Computed values

tungsten carbide (WC) [P-6m2], randomly distributed substitutional Ti on W sites, 2.9 per 100 lattice sites, or 6% of the W sites
functional: DFT (PBEsol)
typical Ti–Ti NN distance: 5.17 Å
typical interatomic distance from titanium to the closest tungsten atom: 2.80 Å
typical interatomic distance from titanium to the closest carbon atom: 2.20 Å
typical W–W NN distance: 2.82 Å
typical interatomic distance from tungsten to the closest carbon atom: 2.17 Å
typical C–C NN distance: 2.81 Å